Formula  Symmetry  Case  Method  Volume per atom [Å³/atom]
ZnPb5S6  P-3m1  -  r2SCAN  24.7
AlCr2B2 MAB phase  -  -  PBEsol  9.2
Sn3La6O2  I4/mmm  -  LDA  27.7
Cu2NiW  P4mm  -  LDA  11.9
AlZnAgTi  F-43m  -  HSE06  15.9
NiCoZrHf  Amm2  (001) plane strained biaxially by -1%  HSE06  15.8
Y2AsO2  I4/mmm  -  MACE-MPA-0 (machine-learned potential)  18.4
MgPb3Se4  P4/mmm  -  PBEsol  26.8